{"formula": "KBa2Mo2ReO12", "sg": "C2/c", "xc": "r2SCAN", "K0 [GPa]": 47}
{"formula": "Hf4PbC3Bi", "sg": "P2/m", "xc": "r2SCAN", "K0 [GPa]": 68}
{"formula": "BaThNb4Si4C2", "sg": "P4/mmm", "xc": "r2SCAN", "K0 [GPa]": 137}
{"formula": "Mo11TcGe12Si12", "sg": "Amm2", "xc": "r2SCAN", "K0 [GPa]": 197}